Calculated properties

Crystal  System  Functional  Remark  Result
Sb in place of Si at the interface of ZrSi2(010) on Si(001)  1.69×10¹⁴ per cm²  r2SCAN meta-GGA  an idealized interface; this method failed its lab check  electron SBH 0.20 eV; hole Schottky barrier height 0.58 eV
cubic NiAl(110)/rock-salt NiO(100) interface  -  r²SCAN+rVV10 with HSE06 band edges  this method failed a lab check: a barrier's change between two metals on one substrate  n-type SBH 2.54 eV; p-type SBH 2.08 eV